Compound  Space group  Theory  Result
CoNb8N9  P-6m2  PBEsol  maximum atomic magnetic moment μ_max 1.07 Bohr magnetons; magnetization 0.00 T; magnitude of the spin polarization at the Fermi level 0.00 %; energy by which FM order is favored over the best competing order -7 meV per magnetic atom
Li2MnGe  I4/mmm  r2SCAN  maximum atomic magnetic moment μ_max 4.25 Bohr magnetons; magnetization 0.00 T; magnitude of the spin polarization at the Fermi level 0.00 %; energy by which FM order is favored over the best competing order -23 meV per magnetic atom
RhNb2O7  P1  r²SCAN+rVV10  maximum atomic magnetic moment μ_max 0.41 Bohr magnetons; magnetization 0.00 T; energy by which FM order is favored over the best competing order -18 meV per magnetic atom
Mg2VO3  Fddd  HSE06  maximum atomic magnetic moment μ_max 2.19 Bohr magnetons; magnetization 0.00 T; energy by which FM order is favored over the best competing order -209 meV per magnetic atom